Task: estimate the rev-vdW-DF2 with HSE06 band edges result for the As_Ta defect in ferroelectric lithium tantalate (space group R3c) (atoms exchanged with reservoirs of the pure elements) (remark: not checked against measurements).
Answer: ΔHf (EF = E_VBM + Eg/2) 6.64 eV and ground-state defect charge for EF − EV = Eg/2 0.00 e